Simulation summary

| Compound | Symmetry | System | Theory | Remark | Result |
|---|---|---|---|---|---|
| zinc tin nitride | R3m, No. 160 | - | WC | - | calculated energy gap 0.00 eV |
| iron antimonate | F222, No. 22 | - | DFT-PBE | - | highest spin moment of any atom 3.597 μ_B |
| Si4GeSn3 | P2, No. 3 | -3% (001) biaxial strain | DFT-r2SCAN | - | density of states within about 0.2 eV of the Fermi energy 0.025 states/eV per atom; energy difference ΔE with respect to the unstrained lattice 18.34 meV/atom; average in-plane stress (σ_xx + σ_yy)/2 (tensile > 0) -3.978 GPa |
| niningerite (magnesium sulfide) | - | - | optB88-vdW | - | ν_H 0.181; longitudinal sound velocity v_l (polycrystalline) 7.729 km/s; S-wave velocity of the polycrystalline material 4.823 km/s; Debye temperature from elastic wave velocities 603.6 K |
| PbCdSnTe3 | Cm | - | PET-OMat-S (machine-learned potential) | - | Hill-averaged shear modulus G_H 12.20 GPa; E_Hill 30.86 GPa; ν_H 0.265; longitudinal sound velocity v_l (polycrystalline) 2.345 km/s; S-wave velocity of the polycrystalline material 1.327 km/s; Debye temperature from elastic wave velocities 137.2 K |
| CdSnSe2 | R3m, No. 160 | - | DFT-PBEsol | - | calculated energy gap 0.52 eV |
| WNbSe4 | - | freestanding sheet, in-plane ε_xx = ε_yy = +1.5% | DFT-PBE | - | workfunction 5.35 eV |
| Ti4CaS8 | R-3m, No. 166 | - | optB88-vdW | - | calculated energy gap 0.00 eV |
| Ru3Sb | Pm-3m | - | DFT-r2SCAN | - | density of states within about 0.2 eV of the Fermi energy 1.628 states/eV per atom; Hill-averaged shear modulus G_H 70.11 GPa; E_Hill 192.5 GPa; second-order elastic constant C11 317.6 GPa; second-order elastic constant C12 220.2 GPa; second-order elastic constant C44 89.53 GPa |
| Ge3Si3N8 | Cc, No. 9 | - | DFT-PBEsol | - | electron band mass 0.38 mₑ |
| MnPdFe2 | P3m1, No. 156 | - | PET-OMat-S (machine-learned potential) | not the ground state | Hill-averaged shear modulus G_H 64.20 GPa; E_Hill 157.8 GPa; second-order elastic constant C11 200.9 GPa; second-order elastic constant C12 59.71 GPa; second-order elastic constant C13 31.30 GPa; second-order elastic constant C33 227.9 GPa |
| cesium bromide | F-43m, No. 216 | - | r2SCAN+D3(BJ) | - | V/N 66.7 Å³ per atom |